Q: What does ωB97M-V//ωB97X-D3(BJ) give for the gas-phase ion-pair process e⁻ + Co(NH2)2 → Co(NH2)⁺ + NH2⁻ + e⁻ (remark: not checked against measurements)?
A: The thermochemical threshold energy at 0 K is 10.11 eV.

Task: estimate the CCSD(T)//ωB97X-D3(BJ) result for the gas-phase dissociative ionization e⁻ + SeH(NEtMe) → SeH⁺ + NEtMe + 2 e⁻ (remark: not checked against measurements).
Answer: thermochemical threshold energy at 0 K 11.79 eV

Task: estimate the r²SCAN-D4//ωB97X-D3(BJ) result for the dipolar dissociation (DD) channel e⁻ + SiClBr → Cl⁻ + [SiBr]⁺ + e⁻ (gas phase) (remark: not checked against measurements).
Answer: thermochemical threshold energy at 0 K 8.23 eV

Q: What does r²SCAN-D4//ωB97X-D3(BJ) give for the gas-phase dissociative ionization e⁻ + ZrCpF3 → ZrCpF2 + F⁺ + 2 e⁻ (remark: not checked against measurements)?
A: The thermochemical threshold energy at 0 K is 23.98 eV.

Q: What does r²SCAN-D4//ωB97X-D3(BJ) give for the gas-phase dissociative ionization e⁻ + SiH(OEt) → SiH⁺ + OEt + 2 e⁻ (remark: not checked against measurements; a structure keeps a stray imaginary mode)?
A: The thermochemical threshold energy at 0 K is 12.59 eV.

Q: What does B2GP-PLYP-D3(BJ)//ωB97X-D3(BJ) give for the gas-phase dissociative electron attachment e⁻ + ZnCl(acac) → ZnCl + acac⁻ (acac: acetylacetonato) (remark: not checked against measurements)?
A: The thermochemical threshold energy at 0 K is 1.45 eV.

Task: estimate the B2GP-PLYP-D3(BJ)//ωB97X-D3(BJ) result for the gas-phase ion-pair formation e⁻ + AlMe3(OH2) → AlMe3⁻ + H2O⁺ + e⁻ (remark: not checked against measurements).
Answer: thermochemical threshold energy at 0 K 13.23 eV

Q: What does ωB97M-V//ωB97X-D3(BJ) give for the dissociative ionization channel e⁻ + [CuH]2(g) → CuH⁺(g) + CuH(g) + 2 e⁻ (remark: not checked against measurements)?
A: The thermochemical threshold energy at 0 K is 10.58 eV.

Task: estimate the PBE0-D3(BJ)//ωB97X-D3(BJ) result for the gas-phase dissociative electron attachment e⁻ + PH2Me → PH2 + CH3⁻ (remark: not checked against measurements).
Answer: thermochemical threshold energy at 0 K 3.03 eV

Q: What does B2GP-PLYP-D3(BJ)//ωB97X-D3(BJ) give for the gas-phase dissociative ionization e⁻ + SiMe2Br → SiMeBr + CH3⁺ + 2 e⁻ (remark: not checked against measurements)?
A: The thermochemical threshold energy at 0 K is 12.17 eV.

Q: What does PBE0-D3(BJ)//ωB97X-D3(BJ) give for the process TaO(OH)2(g) + e⁻ → Ta(OH)2(g) + O⁺(g) + 2e⁻ (remark: not checked against measurements; a ground state's spin is unsure)?
A: The thermochemical threshold energy at 0 K is 21.63 eV.

Q: What does ωB97M-V//ωB97X-D3(BJ) give for the OH⁺ + Sr(OH) + 2e⁻ fragmentation channel of gas-phase Sr(OH)2 under electron impact (remark: not checked against measurements)?
A: The thermochemical threshold energy at 0 K is 17.49 eV.

Q: What does ωB97M-V//ωB97X-D3(BJ) give for the gas-phase ion-pair formation e⁻ + CuCp(C2H4) → CuCp⁻ + C2H4⁺ + e⁻ (remark: not checked against measurements; a structure keeps a stray imaginary mode)?
A: The thermochemical threshold energy at 0 K is 11.13 eV.

Task: estimate the B2GP-PLYP-D3(BJ)//ωB97X-D3(BJ) result for the gas-phase dissociative ionization e⁻ + ZrCpBr → ZrCp⁺ + Br + 2 e⁻ (remark: not checked against measurements).
Answer: thermochemical threshold energy at 0 K 10.47 eV

Q: What does ωB97M-V//ωB97X-D3(BJ) give for the gas-phase dissociative ionization e⁻ + AuMe(NH3) → Au(NH3) + CH3⁺ + 2 e⁻ (remark: not checked against measurements)?
A: The thermochemical threshold energy at 0 K is 13.05 eV.

Task: estimate the CCSD(T)//ωB97X-D3(BJ) result for the gas-phase dissociative electron attachment e⁻ + CuCl(OH) → CuCl + OH⁻ (remark: not checked against measurements).
Answer: thermochemical threshold energy at 0 K 0.70 eV